Calculated properties

PtNi3Si4 (Pm, No. 6) by DFT (PBEsol) => shortest Pt–X distance (X in the first shell) 2.366 Å, maximum first-shell bond length around platinum 2.751 Å
PtPdNi2Si4 (Pm, No. 6) by DFT (PBE) => shortest Pt–X distance (X in the first shell) 2.410 Å, maximum first-shell bond length around platinum 2.822 Å
Pt4S3Se3Te2 (Pm, No. 6) by DFT (PBEsol) => shortest Pt–X distance (X in the first shell) 2.388 Å, maximum first-shell bond length around platinum 2.674 Å
TaPt3S6Se2 (P2/m, No. 10) by PBE+D3(BJ) => shortest Pt–X distance (X in the first shell) 2.381 Å, maximum first-shell bond length around platinum 2.530 Å
PtAgCu3 (Cm, No. 8) by DFT (PBE) => shortest Pt–X distance (X in the first shell) 2.577 Å, maximum first-shell bond length around platinum 2.869 Å
Fe2Pt2PdNi (Cm, No. 8) by DFT-LDA => shortest Pt–X distance (X in the first shell) 2.583 Å, maximum first-shell bond length around platinum 2.666 Å
Pt3IrSi4 (Cm) by r2SCAN meta-GGA => shortest Pt–X distance (X in the first shell) 2.410 Å, maximum first-shell bond length around platinum 2.958 Å
Co2Pt2PdNi (C2/m, No. 12) by DFT (PBE) => shortest Pt–X distance (X in the first shell) 2.634 Å, maximum first-shell bond length around platinum 2.701 Å
PtNi3GeSi3 (Pm, No. 6) by DFT-LDA => shortest Pt–X distance (X in the first shell) 2.352 Å, maximum first-shell bond length around platinum 2.785 Å
TiSn2PtS8 (P2/m) by PBE+D3(BJ) => shortest Pt–X distance (X in the first shell) 2.400 Å, maximum first-shell bond length around platinum 2.400 Å
PtNiGeSi (Pm, No. 6) by DFT (PBE) => shortest Pt–X distance (X in the first shell) 2.438 Å, maximum first-shell bond length around platinum 2.970 Å
Pt3NiGeSi3 (Pm) by DFT (PBE) => shortest Pt–X distance (X in the first shell) 2.362 Å, maximum first-shell bond length around platinum 2.994 Å